Relaxed structures from a DFT study of Mo on Si's site at the 30° Shockley partial in Si (Fd-3m)

They can include metastable forms and reference structures, such as a clean host or a free molecule. Learned potentials proposed many of the starting structures, and made any amorphous part.

The defect in the perfect supercell (MoSi575, charge +2), relaxed in r2SCAN:
576
Lattice="20.0042 -18.8602 0 20.0042 18.8602 0 0 0 15.3993" pbc="T T T"
Si 22.216 -15.722 -0.002
Si 22.22 -13.365 0.001
Si 24.444 -12.579 0.003
Si 17.783 -10.217 -0.001
Si 24.446 -10.223 0.007
Si 13.335 -9.431 -0.001
Si 20.008 -9.432 0
Si 26.667 -9.435 0.004
Si 13.336 -7.072 -0.001
Si 26.739 -7.083 0.008
Si 15.561 -6.288 -0.001
Si 15.558 -3.93 -0.001
Si 11.107 -3.148 -0.001
Si 17.782 -3.147 -0.001
Si 11.107 -0.788 0
Si 17.78 -0.79 -0.001
Si 6.656 -0.008 -0.001
Si 13.33 -0.006 -0.001
Si 6.652 2.352 0
Si 8.879 3.121 0.002
Si 15.556 3.137 -0.001
Si 8.853 5.485 0.004
Si 11.134 8.558 0.035
Si 13.369 9.376 0.029
Si 18.886 -15.72 1.922
Si 18.888 -13.362 1.924
Si 25.548 -13.366 1.93
Si 14.445 -12.575 1.921
Si 21.112 -12.577 1.926
Si 14.447 -10.216 1.923
Si 21.114 -10.219 1.927
Si 27.768 -10.224 1.928
Si 16.672 -9.431 1.924
Si 23.338 -9.434 1.929
Si 9.997 -7.072 1.924
Si 16.676 -7.073 1.923
Si 23.352 -7.078 1.919
Si 12.223 -6.289 1.925
Si 18.902 -6.289 1.923
Si 25.576 -6.284 1.918
Si 5.543 -3.932 1.921
Si 12.22 -3.93 1.925
Si 18.894 -3.932 1.924
Si 25.555 -3.932 1.919
Si 32.214 -3.922 1.895
Si 27.776 -3.165 1.891
Si 7.769 -3.148 1.923
Si 14.444 -3.147 1.925
Si 21.116 -3.146 1.922
Si 34.439 -3.143 1.92
Si 1.094 -0.791 1.919
Si 7.768 -0.79 1.924
Si 14.444 -0.788 1.925
Si 21.114 -0.789 1.922
Si 27.784 -0.799 1.904
Si 34.441 -0.784 1.915
Si 3.32 -0.006 1.922
Si 9.993 -0.01 1.926
Si 16.668 -0.006 1.924
Si 23.336 -0.002 1.92
Si 30.001 -0.004 1.909
Si 36.665 -0.003 1.919
Si 3.321 2.352 1.924
Si 9.991 2.351 1.93
Si 16.668 2.352 1.924
Si 23.335 2.356 1.921
Si 30.002 2.357 1.915
Si 36.667 2.356 1.92
Si 5.546 3.135 1.928
Si 12.214 3.128 1.921
Si 18.89 3.138 1.923
Si 25.557 3.142 1.917
Si 32.224 3.141 1.917
Si 12.226 5.497 1.941
Si 18.89 5.495 1.924
Si 25.557 5.5 1.92
Si 32.226 5.501 1.92
Si 7.77 6.274 1.94
Si 14.45 6.264 1.93
Si 21.111 6.282 1.922
Si 27.779 6.288 1.92
Si 21.108 8.639 1.921
Si 27.778 8.646 1.922
Si 16.669 9.421 1.924
Si 23.33 9.427 1.92
Si 30.002 9.43 1.923
Si 16.625 11.774 1.915
Si 23.323 11.784 1.918
Si 18.861 12.571 1.907
Si 25.548 12.571 1.92
Si 18.866 14.927 1.913
Si 21.096 15.711 1.917
Si 30.005 -7.076 2.036
Si 32.243 -6.278 1.984
Si 14.456 8.619 1.968
Si 9.993 9.388 1.985
Si 19.995 -16.506 3.848
Si 22.218 -15.721 3.85
Si 15.556 -13.358 3.847
Si 17.779 -12.574 3.849
Si 11.111 -10.215 3.847
Si 13.336 -9.431 3.849
Si 20.013 -7.075 3.849
Si 8.88 -6.29 3.849
Si 22.237 -6.288 3.849
Si 8.881 -3.932 3.849
Si 22.225 -3.932 3.848
Si 28.891 -3.896 3.829
Si 35.553 -3.928 3.843
Si 4.43 -3.148 3.846
Si 11.106 -3.149 3.85
Si 24.445 -3.144 3.847
Si 31.119 -3.139 3.836
Si 4.431 -0.791 3.847
Si 24.447 -0.787 3.844
Si 31.113 -0.78 3.835
Si 37.776 -0.787 3.844
Si 6.656 -0.008 3.85
Si 13.328 -0.005 3.848
Si 20.003 -0.005 3.849
Si 26.67 -0.009 3.833
Si 33.335 0.003 3.842
Si 39.999 -0.003 3.847
Si 20.001 2.353 3.85
Si 26.671 2.353 3.838
Si 33.336 2.361 3.843
Si 22.223 3.139 3.848
Si 28.891 3.143 3.84
Si 35.559 3.144 3.845
Si 22.221 5.498 3.848
Si 28.891 5.502 3.843
Si 17.779 6.28 3.849
Si 24.443 6.285 3.845
Si 31.115 6.287 3.845
Si 24.441 8.643 3.847
Si 19.998 9.426 3.846
Si 26.663 9.43 3.846
Si 19.98 11.782 3.838
Si 26.658 11.787 3.848
Si 22.207 12.57 3.84
Si 22.209 14.927 3.843
Si 17.771 15.716 3.845
Si 22.218 -13.364 3.852
Si 24.441 -12.581 3.856
Si 17.782 -10.216 3.85
Si 24.443 -10.224 3.855
Si 20.006 -9.432 3.853
Si 26.668 -9.442 3.866
Si 13.34 -7.072 3.85
Si 26.638 -7.087 3.857
Si 15.567 -6.288 3.852
Si 28.828 -6.246 3.907
Si 15.559 -3.93 3.851
Si 17.782 -3.148 3.85
Si 11.106 -0.79 3.852
Si 17.78 -0.79 3.85
Si 6.656 2.35 3.852
Si 13.332 2.357 3.854
Si 8.88 3.132 3.856
Si 15.556 3.132 3.851
Si 8.882 5.49 3.861
Si 15.56 5.488 3.86
Si 11.104 6.267 3.862
Si 11.136 8.624 3.891
Si 17.778 8.637 3.854
Si 13.349 9.41 3.884
Si 13.349 11.761 3.88
Si 15.556 12.576 3.852
Si 18.888 -15.717 5.773
Si 18.889 -13.359 5.774
Si 25.553 -13.365 5.779
Si 14.447 -12.572 5.772
Si 21.112 -12.575 5.777
Si 14.449 -10.214 5.774
Si 21.117 -10.218 5.778
Si 27.78 -10.225 5.788
Si 16.674 -9.43 5.777
Si 23.34 -9.433 5.784
Si 29.997 -9.434 5.793
Si 9.996 -7.073 5.773
Si 16.685 -7.072 5.779
Si 23.337 -7.076 5.78
Si 30.016 -7.081 5.775
Si 12.222 -6.289 5.774
Si 18.915 -6.289 5.785
Si 25.553 -6.284 5.798
Si 32.225 -6.279 5.772
Si 5.54 -3.933 5.772
Si 12.22 -3.931 5.775
Si 18.896 -3.932 5.776
Si 25.558 -3.929 5.77
Si 32.227 -3.922 5.761
Si 7.766 -3.149 5.774
Si 14.443 -3.144 5.774
Si 21.118 -3.148 5.777
Si 27.774 -3.134 5.769
Si 34.447 -3.138 5.767
Si 1.101 -0.788 5.772
Si 7.768 -0.792 5.775
Si 14.442 -0.784 5.777
Si 21.116 -0.791 5.774
Si 27.781 -0.777 5.762
Si 34.446 -0.781 5.767
Si 3.324 -0.004 5.774
Si 9.991 -0.007 5.776
Si 16.667 -0.005 5.775
Si 23.337 -0.006 5.774
Si 30.003 0.004 5.763
Si 36.669 0.002 5.77
Si 3.325 2.353 5.775
Si 9.994 2.35 5.779
Si 16.667 2.352 5.779
Si 23.336 2.353 5.772
Si 30.003 2.363 5.765
Si 36.669 2.359 5.771
Si 5.548 3.137 5.777
Si 12.216 3.135 5.779
Si 18.889 3.14 5.775
Si 25.558 3.138 5.766
Si 32.226 3.147 5.768
Si 12.225 5.492 5.787
Si 18.887 5.497 5.777
Si 25.557 5.498 5.768
Si 32.227 5.505 5.77
Si 7.771 6.278 5.784
Si 14.447 6.272 5.783
Si 21.109 6.284 5.773
Si 27.778 6.288 5.768
Si 14.459 8.626 5.801
Si 21.105 8.642 5.776
Si 27.777 8.646 5.77
Si 16.673 9.425 5.78
Si 23.327 9.427 5.772
Si 30.002 9.429 5.772
Si 16.672 11.781 5.774
Si 23.312 11.784 5.774
Si 18.887 12.572 5.77
Si 25.54 12.57 5.773
Si 18.882 14.929 5.77
Si 21.104 15.715 5.771
Si 19.998 -16.503 7.698
Si 22.22 -15.719 7.7
Si 15.559 -13.356 7.698
Si 22.223 -13.361 7.702
Si 17.783 -12.571 7.7
Si 24.446 -12.576 7.704
Si 11.111 -10.214 7.697
Si 17.788 -10.213 7.702
Si 24.453 -10.218 7.709
Si 13.335 -9.43 7.699
Si 20.015 -9.429 7.707
Si 26.674 -9.432 7.715
Si 13.338 -7.072 7.699
Si 20.034 -7.073 7.715
Si 26.68 -7.075 7.715
Si 8.88 -6.29 7.697
Si 15.563 -6.287 7.7
Si 22.269 -6.289 7.731
Si 28.886 -6.275 7.695
Si 8.881 -3.932 7.698
Si 15.558 -3.929 7.7
Si 22.233 -3.934 7.702
Si 28.897 -3.921 7.683
Si 35.555 -3.927 7.692
Si 24.454 -3.151 7.705
Si 4.43 -3.148 7.699
Si 11.105 -3.148 7.699
Si 17.782 -3.147 7.701
Si 31.115 -3.133 7.684
Si 4.432 -0.79 7.699
Si 11.106 -0.79 7.7
Si 17.78 -0.79 7.701
Si 24.452 -0.791 7.699
Si 31.114 -0.776 7.687
Si 37.778 -0.785 7.694
Si 6.656 -0.005 7.7
Si 13.327 -0.001 7.702
Si 20.003 -0.004 7.699
Si 26.67 0.001 7.693
Si 33.336 0.006 7.691
Si 40 -0.001 7.697
Si 6.659 2.353 7.702
Si 13.329 2.359 7.707
Si 20.002 2.354 7.699
Si 26.67 2.36 7.692
Si 33.338 2.364 7.693
Si 8.881 3.138 7.703
Si 15.553 3.138 7.704
Si 22.224 3.139 7.697
Si 28.89 3.15 7.689
Si 35.561 3.147 7.696
Si 8.886 5.496 7.706
Si 15.555 5.494 7.71
Si 22.222 5.498 7.697
Si 28.891 5.507 7.692
Si 11.105 6.286 7.704
Si 17.775 6.284 7.703
Si 24.445 6.282 7.695
Si 31.115 6.288 7.695
Si 11.115 8.644 7.717
Si 17.774 8.642 7.708
Si 24.442 8.641 7.696
Si 13.335 9.428 7.707
Si 19.994 9.428 7.702
Si 26.664 9.428 7.696
Si 13.348 11.783 7.676
Si 19.971 11.784 7.711
Si 26.659 11.786 7.696
Si 15.557 12.576 7.69
Si 22.2 12.57 7.704
Si 22.209 14.927 7.699
Si 17.771 15.718 7.694
Si 18.89 -15.714 9.623
Si 18.895 -13.356 9.625
Si 25.557 -13.36 9.628
Si 14.446 -12.572 9.623
Si 21.119 -12.57 9.628
Si 14.449 -10.214 9.624
Si 21.131 -10.211 9.632
Si 27.795 -10.213 9.638
Si 16.673 -9.429 9.626
Si 23.36 -9.425 9.64
Si 30.007 -9.411 9.635
Si 9.996 -7.073 9.622
Si 16.678 -7.072 9.626
Si 30.028 -7.051 9.604
Si 12.221 -6.289 9.623
Si 18.905 -6.289 9.631
Si 32.237 -6.284 9.575
Si 5.544 -3.932 9.622
Si 12.22 -3.931 9.623
Si 18.897 -3.932 9.626
Si 25.576 -3.937 9.627
Si 32.219 -3.923 9.608
Si 7.769 -3.148 9.623
Si 14.443 -3.146 9.624
Si 21.121 -3.147 9.627
Si 27.784 -3.139 9.61
Si 34.438 -3.138 9.611
Si 1.096 -0.79 9.623
Si 7.77 -0.79 9.624
Si 14.443 -0.788 9.624
Si 21.116 -0.79 9.624
Si 27.786 -0.781 9.615
Si 34.445 -0.781 9.615
Si 3.321 -0.004 9.624
Si 9.993 -0.005 9.625
Si 16.667 -0.005 9.626
Si 23.338 -0.004 9.623
Si 30 0.017 9.607
Si 36.667 0.002 9.618
Si 3.325 2.354 9.625
Si 9.994 2.354 9.626
Si 16.667 2.353 9.626
Si 23.337 2.354 9.621
Si 30.002 2.371 9.612
Si 36.671 2.36 9.621
Si 5.548 3.141 9.626
Si 18.889 3.139 9.624
Si 25.558 3.14 9.62
Si 32.227 3.147 9.619
Si 12.211 3.15 9.631
Si 12.212 5.514 9.635
Si 18.889 5.496 9.624
Si 25.558 5.499 9.62
Si 32.227 5.505 9.62
Si 7.774 6.288 9.627
Si 14.436 6.288 9.63
Si 21.11 6.283 9.623
Si 27.779 6.286 9.62
Si 14.434 8.645 9.636
Si 21.108 8.641 9.624
Si 27.778 8.644 9.621
Si 16.652 9.431 9.629
Si 23.33 9.427 9.622
Si 30.001 9.429 9.622
Si 23.322 11.784 9.622
Si 18.839 12.569 9.637
Si 25.547 12.57 9.622
Si 18.868 14.926 9.624
Si 21.095 15.712 9.623
Si 23.416 -7.07 9.661
Si 25.675 -6.293 9.703
Si 16.598 11.786 9.652
Si 19.996 -16.505 11.548
Si 22.221 -15.714 11.549
Si 15.559 -13.356 11.548
Si 17.782 -12.572 11.549
Si 11.111 -10.214 11.546
Si 13.335 -9.43 11.548
Si 13.336 -7.072 11.548
Si 8.882 -6.29 11.547
Si 15.561 -6.288 11.55
Si 8.882 -3.931 11.547
Si 15.558 -3.93 11.549
Si 28.918 -3.915 11.519
Si 35.522 -3.941 11.543
Si 4.432 -3.147 11.547
Si 11.106 -3.148 11.549
Si 17.782 -3.147 11.549
Si 31.108 -3.091 11.519
Si 4.433 -0.789 11.547
Si 11.106 -0.789 11.548
Si 17.78 -0.79 11.549
Si 24.453 -0.79 11.547
Si 37.766 -0.794 11.545
Si 31.116 -0.748 11.529
Si 6.657 -0.005 11.548
Si 13.329 -0.004 11.549
Si 20.003 -0.004 11.548
Si 26.674 -0.005 11.544
Si 33.338 0.01 11.539
Si 39.992 -0.004 11.547
Si 6.658 2.354 11.55
Si 13.332 2.356 11.545
Si 20.002 2.353 11.547
Si 26.672 2.355 11.544
Si 33.34 2.366 11.544
Si 8.88 3.138 11.549
Si 22.224 3.14 11.546
Si 28.892 3.145 11.543
Si 35.56 3.147 11.546
Si 15.554 5.498 11.548
Si 22.223 5.498 11.546
Si 28.891 5.503 11.545
Si 17.776 6.283 11.549
Si 24.445 6.284 11.545
Si 31.115 6.288 11.545
Si 17.772 8.64 11.546
Si 24.443 8.642 11.546
Si 19.994 9.427 11.548
Si 26.666 9.429 11.546
Si 13.306 9.451 11.544
Si 19.98 11.783 11.543
Si 26.662 11.786 11.546
Si 22.207 12.57 11.547
Si 22.211 14.927 11.545
Si 17.748 15.708 11.546
Si 22.231 -13.354 11.552
Si 24.457 -12.561 11.553
Si 17.786 -10.214 11.551
Si 24.484 -10.198 11.563
Si 20.011 -9.43 11.553
Si 26.721 -9.406 11.574
Si 20.024 -7.074 11.553
Si 26.901 -7.049 11.641
Si 22.255 -6.289 11.558
Si 22.236 -3.932 11.551
Si 24.459 -3.149 11.55
Si 15.554 3.14 11.551
Si 8.881 5.499 11.551
Si 11.086 6.312 11.556
Si 11.088 8.689 11.598
Si 13.139 11.802 11.599
Si 15.421 12.569 11.572
Si 29.234 -6.249 11.679
Si 31.411 -6.403 13.196
Si 32.086 -4.062 13.421
Si 34.342 -3.223 13.447
Si 12.228 5.498 13.447
Si 16.63 11.778 13.435
Si 18.876 -15.73 13.472
Si 18.886 -13.368 13.473
Si 25.562 -13.35 13.478
Si 14.446 -12.572 13.472
Si 21.112 -12.578 13.475
Si 14.447 -10.214 13.473
Si 21.122 -10.219 13.476
Si 27.832 -10.19 13.504
Si 16.672 -9.43 13.474
Si 23.348 -9.431 13.479
Si 30.011 -9.278 13.509
Si 9.997 -7.073 13.472
Si 16.676 -7.073 13.474
Si 23.384 -7.075 13.475
Si 12.222 -6.289 13.473
Si 18.903 -6.289 13.474
Si 25.624 -6.289 13.481
Si 5.544 -3.932 13.471
Si 12.22 -3.93 13.473
Si 18.895 -3.932 13.473
Si 25.578 -3.933 13.475
Si 27.799 -3.156 13.454
Si 7.769 -3.148 13.473
Si 14.444 -3.146 13.474
Si 21.118 -3.146 13.473
Si 1.098 -0.788 13.47
Si 7.769 -0.789 13.473
Si 14.444 -0.787 13.473
Si 21.115 -0.789 13.472
Si 27.789 -0.794 13.467
Si 34.4 -0.839 13.463
Si 3.324 -0.001 13.472
Si 9.993 -0.008 13.474
Si 16.668 -0.005 13.474
Si 23.337 -0.003 13.47
Si 30.004 0.006 13.464
Si 36.633 -0.033 13.466
Si 36.654 2.336 13.469
Si 3.327 2.359 13.473
Si 9.992 2.354 13.472
Si 16.668 2.353 13.473
Si 23.337 2.355 13.47
Si 30.003 2.363 13.469
Si 5.553 3.147 13.473
Si 12.216 3.131 13.472
Si 18.89 3.139 13.473
Si 25.558 3.141 13.468
Si 32.225 3.146 13.469
Si 18.889 5.496 13.471
Si 25.558 5.5 13.47
Si 32.226 5.504 13.47
Si 7.785 6.297 13.473
Si 14.445 6.287 13.475
Si 21.111 6.283 13.472
Si 27.779 6.287 13.47
Si 21.107 8.64 13.471
Si 27.779 8.645 13.471
Si 14.432 8.65 13.456
Si 16.659 9.423 13.473
Si 23.33 9.427 13.471
Si 30.002 9.429 13.472
Si 23.322 11.784 13.47
Si 18.863 12.572 13.465
Si 25.548 12.57 13.471
Si 18.871 14.928 13.464
Si 21.099 15.714 13.469
Mo 31.058 -7.825 15.322
Si 28.99 -6.364 15.294
Si 19.992 -16.509 15.396
Si 15.555 -13.362 15.395
Si 17.779 -12.576 15.397
Si 11.111 -10.214 15.397
Si 20.019 -7.075 15.396
Si 8.884 -6.289 15.397
Si 22.247 -6.289 15.392
Si 28.91 -3.992 15.373
Si 8.882 -3.931 15.398
Si 22.23 -3.932 15.396
Si 35.515 -3.913 15.371
Si 31.102 -3.156 15.36
Si 4.431 -3.148 15.396
Si 24.451 -3.144 15.391
Si 4.431 -0.79 15.396
Si 24.45 -0.787 15.394
Si 31.109 -0.794 15.385
Si 37.764 -0.791 15.389
Si 20.002 -0.004 15.397
Si 26.671 -0.002 15.386
Si 33.327 -0.008 15.388
Si 39.992 -0.007 15.393
Si 13.333 2.356 15.397
Si 20.002 2.353 15.397
Si 26.671 2.357 15.392
Si 33.333 2.353 15.391
Si 22.224 3.14 15.395
Si 28.89 3.147 15.392
Si 35.555 3.138 15.394
Si 15.557 5.496 15.397
Si 22.223 5.497 15.396
Si 28.891 5.505 15.395
Si 11.091 6.193 15.385
Si 17.779 6.28 15.398
Si 24.445 6.284 15.395
Si 31.114 6.288 15.395
Si 17.773 8.637 15.395
Si 24.443 8.642 15.395
Si 19.995 9.425 15.396
Si 26.666 9.429 15.396
Si 13.322 11.777 15.396
Si 19.978 11.782 15.388
Si 26.663 11.787 15.396
Si 15.544 12.593 15.358
Si 22.207 12.57 15.393
Si 22.209 14.927 15.393
Si 17.754 15.71 15.384
